Computed values

water-induced Sn–O bond scission in aqueous Sn(OH)-OSnOH (a molecular model of SnO), hydrolysis pathway, in pure water, 3 extra water molecules treated explicitly / LC-ωPBE-D3(BJ)/SMD//B3LYP-D4 (remark: this method missed its lab check; includes the metal's uptake of water; the metal may hold too few waters; forms with a further bridge, which can be much lower, were left out) / Gibbs free energy of association of the separated reactants into the reactant complex at 25 °C -78.3 kJ/mol / Gibbs free energy change from the separated reactants to the product complex at 25 °C -65.1 kJ/mol
gaseous Ga(OH)(Me-amd)2, name: bis(N,N'-dimethylacetamidinato)(hydroxo)gallium / B2GP-PLYP-D3(BJ)//ωB97X-D3(BJ) (remark: not checked against measurements; the ion is at best metastable; a dipole-bound anion wouldn't show in this basis) / adiabatic electron affinity including structural rearrangement of the anion -0.16 eV
amorphous Ga-Zn oxide (Ga:Zn = 1:5), Zn atom (bonded to 4 O; 3.66 Å from the defect) at an O vacancy holding one H (charge +1; as H on metal; the missing O was bonded to 1 Ga and 3 Zn; nearest metals Zn at 1.9 Å, Ga at 2.0 Å, Zn at 2.0 Å, Zn at 2.4 Å and Zn at 3.1 Å) / HSE06 on r²SCAN geometries (remark: such values missed their lab check; a learned potential made the glass) / ⁶⁷Zn quadrupole coupling C_Q (eQV_zz/h) 24.8 MHz
interstitial H in amorphous In-Hf-Zn oxide (In:Hf:Zn = 3:1:2), Fermi level at the conduction band minimum, against ½H2 / HISS (remark: a learned potential made the glass; not checked against measurements) / std. dev. of formation energy over sites, q = +1 0.30 eV / standard deviation σ of the site-resolved formation energies at charge -1 (hydridic H only at charge -1) 0.41 eV
near-interface N dangling bond with mixed back bonds (two Si, one Ga) for Si$_3$N$_4$ on polar-oriented Al$_{0.25}$Ga$_{0.75}$N, 1.5 Å into the amorphous Si3N4 from interface 1, the metal face, (0001), of Al0.25Ga0.75N against Si3N4, total charge 0, reaction: N-H + H′2 → N-H′ + HH′ / RPBE (remark: one path at one site in one model; not checked against measurements) / forward activation energy 1.45 eV / reverse barrier 1.45 eV / reaction energy, ΔE 0.00 eV
hafnium zirconate (No. 7), La$_{\mathrm{Zr}}$–Ta$_{\mathrm{Hf}}$, polar orthorhombic phase, Hf and Zr in alternate (001) planes, charge 0, atom: O with 1 Ta at 1.93 Å, 1 Zr at 2.13 Å and 1 La at 2.25 Å, 1.9 Å from the defect / DFT (r2SCAN) / net Bader charge on O in the ground state -1.26 e / defect-induced change in the Bader charge on oxygen 0.06 e
monolayer MoS2, with one top S in 16 missing, etch step O2(g) → O (on 1 Mo and 1 S) + O (on 3 Mo) (O2 breaking its O-O bond), 1.40 nm² cell / RPBE//r²SCAN+rVV10 (remark: not checked against measurements; a lower path may exist; a spin crossing wasn't calculated) / reaction barrier measured from the adsorbed initial state 0.89 eV / E(TS) − E(separated reactants) -0.21 eV / reverse barrier 2.53 eV
Si-O bond breaking by HF(aq) in SiO$_2$ modeled as a Si(OH)$_2$F-OSiH$_3$ cluster, 1 further explicit water, etchant at 1 mol/L, associative path / DLPNO-CCSD(T)/CBS//B3LYP-D4 plus ωB97M-V/SMD solvation (remark: this method missed its lab check) / Gibbs free energy of association of the separated reactants into the reactant complex at 25 °C 23.1 kJ/mol / ΔG‡(TS1) relative to separated reactants (Si–F formation + 2 H transfers, 25 °C) 65.8 kJ/mol / ΔG of the first intermediate (adduct) vs. separated reactants at 25 °C 20.4 kJ/mol / free energy at 25 °C of the second activated complex (2 hydrogen transfers) relative to the sum of the individual reactant free energies 65.2 kJ/mol / Gibbs free energy of the second intermediate (adduct) relative to the separated reactants at 25 °C 38.1 kJ/mol / Gibbs free energy change from the separated reactants to the product complex at 25 °C 9.9 kJ/mol
an extra Cl atom in amorphous W2N, mean over cells, at the most stable site / DFT (r2SCAN) (remark: a most stable site has a host atom moved to another place, and a lower one may have been missed; a learned potential made the glass) / r$_{min}$ from Cl to the host 2.41 Å / number of host atoms coordinating Cl 5.7
NH-terminated TiN(111) (1 ML of NH on the sites of the next N layer), adsorbed product of the step N-H* + MgCp2 → N-Mg(C5H5)* + CpH, θ = 1.08 nm⁻² / r²SCAN on r²SCAN+rVV10 geometries (remark: an idealized termination; the product may have lower forms) / work function of the adsorbate-covered surface 3.52 eV
bare rutile SnO2(110), band of the skeletal bend at Sn bonded to six O (mixed with the Hf-O stretch of O bonded to Hf and three Sn; skeletal bend at Hf bonded to three Cl and three O; one mode per cell) at the reacting site after the step HfCl4 → HfCl3* + Cl*, 1.3 nm² cell / r²SCAN+rVV10 (remark: not checked against measurements; the product may have lower forms; less sure, as it couples to atoms that were held) / out-of-plane IR intensity per cell 7.8 km/mol
dipalladium silicide (No. 189), Mg diffusion by exchange with a vacancy, occupying the Pd lattice site, associated with a missing Pd atom / DFT (r2SCAN) (remark: not checked against measurements) / solute–vacancy binding energy (positive = attractive) 0.03 eV
ruthenium monosilicide (No. 221), unsupported 1.44-nm-thick nanosheet with (110) faces, made, 7-atomic-layer-thick film / DFT (r2SCAN) (remark: not checked against measurements) / E − E$_{bulk}$ per atom at 0 K 0.180 eV atom⁻¹ / surface excess energy based on nominal area at 0 K 1.68 J/m^2
one HF molecule on free-standing monolayer h-BN with a 16-atom hole (four rings, fused as in pyrene) whose 10 rim atoms each carry one H, the relaxed defect's two sides differ, and one is called the upper, at the transition state for passing through / r²SCAN+rVV10 / frozen-sheet ν̃_harm of the highest guest mode 4000 1/cm / wavenumber of the guest's 2nd highest vibration in the harmonic approximation (sheet immobilised) 307 1/cm / 3rd highest harmonic vibrational frequency of the guest (sheet fixed) 162 1/cm
the gas-phase dissociative electron attachment e⁻ + Mo(SiH3)F5 → MoF5⁻ + SiH3 / CCSD(T)//ωB97X-D3(BJ) (remark: not checked against measurements; some of this molecule's thresholds have a large triples correction) / thermochemical reaction threshold ΔE(0 K) -2.36 eV
monoclinic HfO$_2$(-111), OH-terminated with 2.3 terminal and 2.3 bridging groups per nm², to which 0.8 HF per nm² were added, recoil ejection of F from the surface, PKA: F with 1 F–Hf bond to the surface, depth from topmost atom: 0.16 Å, direction: outward normal, cell: 1.31 nm², temperature: 0 K / RPBE on r²SCAN geometries (remark: not checked against measurements) / unrelaxed removal energy of neutral F (all atoms fixed) 6.84 eV
amorphous Ga-Zn oxide (Ga:Zn = 5:1), O atom (bonded to 3 Ga; 3.27 Å from the defect) at an O vacancy holding one H (charge -1; as H on metal; the missing O was bonded to 2 Ga and 1 Zn; nearest metals Ga at 1.6 Å, Ga at 1.6 Å, Zn at 2.3 Å, Ga at 2.9 Å and Ga at 3.1 Å) / DFT (r2SCAN) (remark: not checked against measurements; a learned potential made the glass; metals trap two of the electrons; without the cell's charged background, about 0.2 eV higher per unit of positive charge; with the core hole its sign may differ) / initial-state ΔBE(O 1s) vs. the O mean in the defect-free film -0.24 eV / initial-state oxygen 1s core-electron binding energy minus that of the same atom without the defect -0.26 eV
reactant complex of the gas-phase ligand exchange Rh(Me-amd)(CO)2 + AlCl3 → RhCl(CO)2 + Al(Me-amd)Cl2, singlet; Me-amd: N,N'-dimethylacetamidinate / ωB97X-D3(BJ) / Al-N bond distance (bond that forms during the reaction) 1.94 Å / Mayer bond order for the aluminum–nitrogen bond established in the course of the reaction 0.62
amorphous GaZnO_x (Ga/Zn = 2/1), Ga atom (bonded to 4 O; 2.96 Å from the defect) at interstitial H (charge -1; as H on metal; nearest metals Zn at 1.6 Å, Zn at 1.7 Å, Zn at 2.8 Å, Ga at 3.0 Å and Zn at 3.1 Å) / DFT (r2SCAN) (remark: not checked against measurements; a learned potential made the glass; usually not the lowest form at this charge; without the cell's charged background, about 0.2 eV higher per unit of positive charge; with the core hole its sign may differ) / initial-state ΔBE(Ga 1s) vs. the Ga mean in the defect-free film -0.02 eV / initial-state gallium 1s core-electron binding energy minus that of the same atom without the defect 0.05 eV
amorphous InZnO_x (In/Zn = 1/5), O atom (of a hydroxyl; neighbours Zn at 1.99 Å (which has 4 O), Zn at 2.15 Å (4 O), Zn at 2.18 Å (5 O); H at 0.997 Å; 1.0 Å from the defect) at interstitial H (charge +1; as a hydroxyl; nearest metals Zn at 2.2 Å, Zn at 2.4 Å, Zn at 2.6 Å, Zn at 2.7 Å and In at 2.8 Å), 1 eV line broadening, absolute energy scale set by the measured peak of ZnO / LAK with a full core hole on r²SCAN geometries (remark: not checked against measurements; a learned potential made the glass) / maximum cross-section σ$_{max}$ of the 1st of 2 O K-edge absorption peaks 1.48 Mb / cross section at the 2nd of 2 maxima in the O K-edge NEXAFS 1.16 Mb
monoclinic zirconium(IV) oxide (No. 14), Ti$_{\mathrm{Zr}}$–O$_{\mathrm{i}}$, charge -1, spin 1/2, about C1 symmetry, nucleus: Ti with 7 O at 1.84 to 2.61 Å, part of the defect, 3.64 Å from the atom with the most spin / PBEsol on HSE06 geometries (remark: not checked against measurements; this charge is never the stable one; the sign means little, as η is near 1) / nuclear quadrupole coupling constant C$_Q$ of ⁴⁷Ti -24.1 MHz
O_i near the a-Al$_2$O$_3$/a-In$_3$GaZn$_2$O$_8$ interface, depth 2.8 Å in a-In$_3$GaZn$_2$O$_8$ from interface 1, coordination: 1 In + 1 O + 1 Zn (q = +2), 1 Al + 2 In + 1 Zn (q = -2) / hybrid DFT (HSE06) (remark: one site in one model; shallow levels aren't counted; its depth differs with its charge) / stable charge state at the VBM of amorphous In$_3$GaZn$_2$O$_8$ 2 e / q at E$_F$ = E$_{CBM}$ of amorphous In$_3$GaZn$_2$O$_8$ -2 e
Ir(111), with a quarter layer of O in fcc hollows (2×2), recoil ejection of O from the surface, topmost O, bonded to 3 Ir atoms of the slab, initial velocity along the outward normal, 1.02 nm² supercell, T = 0 K / r²SCAN molecular dynamics (remark: this method missed its lab check on differences between elements' cohesive energies) / recoil energy threshold 4.83 eV / ratio of the recoil energy threshold to the removal energy with atoms held fixed 1.01
β-Si3N4 (P63/m), Hf on Si's site next to P on Si's site, charge 0, spin 1/2, about C1 symmetry, nucleus: N with 1 P at 1.57 Å, 1 Si at 1.72 Å and 1 Hf at 2.04 Å, 2.04 Å from the atom with the most spin / r²SCAN on HSE06 geometries (remark: this charge is never the stable one) / C$_Q$(¹⁴N) 2.48 MHz / spin density integrated over the atom's Voronoi cell 0.054 electrons
bixbyite diindium trioxide, Si$_{\mathrm{In}}$–V$_{\mathrm{O}}$, charge +3, C1 symmetry, local vibrational mode: the 3rd highest of 4, mainly a stretch of O-Si / DFT (r2SCAN) (remark: its lab check passed, but had no case like this) / harmonic frequency ω 772 1/cm / harmonic frequency with the defect's ²⁸Si replaced by ³⁰Si 767 1/cm / harmonic LVM frequency with one ¹⁶O located 1.69 Å from the defect Si replaced by ¹⁸O 748 1/cm
gaseous Ge(hmds)(OH), name: (bis(trimethylsilyl)amido)(hydroxo)germanium / ωB97M-V without VV10//ωB97X-D3(BJ) (remark: not checked against measurements) / orientationally averaged static electronic polarizability 24.4 Å3
amorphous ZrF4, reaction ZrBr3* + F* + HBr(g) → ZrBr4* + HF(g) at a top Zr atom (originally bonded to 6 F), 1.39 nm² cell / HSE06-D3(BJ)//r²SCAN+rVV10 (remark: not checked against measurements; a state may be metastable; one site of one small amorphous model) / reaction energy of the ligand's uptake 0.75 eV
Ti2AlC (P63/mmc), Bi on Al's site / DFT (r2SCAN) / net Bader charge of bismuth -1.21 e / Bi magnetic moment 0 μB / relaxation volume ΔV$_{rel}$ 6.1 Å3 / d$_{min}$(Bi-Ti) 2.91 Å / d$_{min}$(Bi-Al) 3.21 Å
P-4m2 InAlP$_2$ with 6.8×10²⁰ Cd atoms/cm³ occupying 6.25% of the In positions, ordered alloy, periodically repeated neutral dopants, lattice constants fixed at the undoped r2SCAN values, no SOC / HSE06 on r²SCAN geometries (remark: not checked against measurements) / p/N$_A$ 1 / calculated band gap of the pristine host 2.267 eV
fluorine-terminated β-phase Ga$_2$O$_3$(010), terminal F 2.9 nm⁻², bridging F 8.7 nm⁻², etch step *GaF3 + *O + HF(g) + H2O(g) → *GaF3-F + *O-H + H2O(g) (HF splitting its H-F bond over GaF3 and O, with H2O as the proton's relay), lateral cell size: 1.37 nm² / r²SCAN+rVV10 (remark: the surface is metastable, as it has a lower form) / dipole moment change Δμ$_z$ per cell (z pointing out of the surface, after minus before the step, any volatile product removed) -0.38 e Å
amorphous oxide with a metal composition of In:Ga:Zn = 3:2:1, O atom (bonded to 3 In and 1 Zn; 3.01 Å from the defect) at interstitial H (charge +1; as a hydroxyl; nearest metals Ga at 2.4 Å, Zn at 2.4 Å, Zn at 2.6 Å, In at 2.6 Å and In at 2.7 Å) / DFT (r2SCAN) (remark: such values missed their lab check; a learned potential made the glass) / ¹⁷O QCC (C_Q) -1.92 MHz / asymmetry parameter of the nuclear quadrupole interaction 0.18
N vacancy with added H and F near the interface of Si3N4 on the polar faces of GaN, 1.4 Å into the GaN from its (0001) gallium-face interface with Si$_3$N$_4$ (interface 1) / HISS (remark: one site in one model; a metastable level in HSE06; the same calculation in HSE06 missed its lab check) / thermodynamic charge transition level ε(+3/+2) referenced to the GaN valence band maximum 2.77 eV / thermodynamic charge transition level ε(+2/+1) referenced to the GaN valence band maximum 2.20 eV